formula & case & method & remark & ¹⁷O quadrupole coupling C_Q (eQV_zz/h) [MHz] & EFG asymmetry parameter η \\
\hline
amorphous InGaZnO4 of low density (5.53 g/cm³) & O atom (bonded to 1 In and 2 Ga at 1.86 to 2.19 Å), defect-free, quenched sample 3 & r²SCAN & such values missed their lab check; a learned potential made the glass & 5.27 & 0.40 \\